compound & space group & functional & ΔE$_{f}$ [eV atom⁻¹] \\
\hline
LiTl$_{2}$In$_{3}$F$_{12}$ & No. 5 & r2SCAN+rVV10 & -2.65 \\